DFT results

compound & theory & remark & result \\
\hline
R-3m RbLaSe2(10-14) on I-42d CuGaS2(101) & r2SCAN+rVV10 & - & work of separation W_sep 0.666 J m-2; shortest interatomic distance across the interface 2.33 Å; interface dipole barrier -1.34 eV \\
R-3c LaAlO3(0001) on Cmc21 Si2N2O(110) & r2SCAN+rVV10 & - & work of separation W_sep 2.15 J m-2; shortest interatomic distance across the interface 1.67 Å; interface dipole barrier -2.73 eV \\
Pnma Ru2Si(001) with a Fd-3m LaPt2(110) overlayer & r2SCAN+rVV10 & - & work of separation W_sep 3.48 J m-2; shortest interatomic distance across the interface 2.41 Å; ΔΦ (film relative to the substrate) -1.55 eV \\
P6322 BaAl2O4(10-10) with a R-3m CdCN2(01-12) overlayer, lattice match 2 & r2SCAN+rVV10 & - & work of separation W_sep 1.40 J m-2; shortest interatomic distance across the interface 1.85 Å; interface dipole barrier -0.210 eV \\
P42/mnm MgF2(101) on R3m InSe(0001) & r2SCAN+rVV10 & - & work of separation W_sep 0.228 J m-2; shortest interatomic distance across the interface 2.99 Å; interface dipole barrier 0.320 eV \\
C2/m Nb2Se(001) with an Im-3m Nb(110) overlayer & r2SCAN+rVV10 & - & work of separation W_sep 2.82 J m-2; shortest interatomic distance across the interface 2.73 Å; ΔΦ (film relative to the substrate) 1.01 eV \\
P4/mmm NbIr(100) with a R-3m Bi(0001) overlayer & r2SCAN+rVV10 & - & work of separation W_sep 2.45 J m-2; shortest interatomic distance across the interface 2.79 Å; ΔΦ (film relative to the substrate) -0.424 eV \\
Fm-3m CaS(100) with a P42/nmc Zn3P2(001) overlayer & r2SCAN+rVV10 & - & work of separation W_sep 0.636 J m-2; shortest interatomic distance across the interface 2.38 Å; interface dipole barrier 2.18 eV \\
Fm-3m ScSe(100) on Fm-3m HoAs(100) & r2SCAN+rVV10 & - & work of separation W_sep 0.683 J m-2; shortest interatomic distance across the interface 2.80 Å; ΔΦ (film relative to the substrate) -0.960 eV \\
R-3m Sb2Te3(0001) with a Fm-3m LaP(100) overlayer & r2SCAN+rVV10 & - & work of separation W_sep 0.487 J m-2; shortest interatomic distance across the interface 3.31 Å; interface dipole barrier -0.514 eV \\
Cmcm Pd3Te2(010) on Fm-3m Cu(100) & r2SCAN+rVV10 & - & work of separation W_sep 2.33 J m-2; shortest interatomic distance across the interface 2.40 Å; ΔΦ (film relative to the substrate) 0.303 eV \\
P-3m1 SrZn2P2(0001) with a Fm-3m Ir(111) overlayer & r2SCAN+rVV10 & this method failed a lab check: work of separation & work of separation W_sep 2.10 J m-2 \\